DFT results

crystal  case  theory  remark  result
α-cristobalite SiO2(101) surface with 4.9 single silanol groups per nm²  surface O atom (bonded to Si, and to Sn of the adsorbate; 0.3 Å below the adsorbate-free surface's top heavy atom) beside the adsorbed product of the step O-SnCl* + Sb(SiMe3)3 → O-Sn(Sb(SiMe3)2)* + SiMe3Cl (earlier: SnCl2 binds at O-H and loses Cl as HCl), θ = 0.61 nm⁻²  r2SCAN+rVV10  the product may have lower forms  bond distance R(O–Si) 1.59 Å; surface–adsorbate O–Sn bond length 2.04 Å
Si0.5Ge0.5(100) with Si–OH and Ge–H on every dimer, alternating sides along the dimer row  surface O atom (bonded to Si and Ge; 1.3 Å below the adsorbate-free surface's top heavy atom) beside reacted F2 (split into 2 × F (on Si)), θ = 0.82 nm⁻²  r2SCAN+rVV10  one random arrangement of the alloy; other products may be lower  bond distance R(O–Si) 1.60 Å; bond distance R(O–Ge) 1.84 Å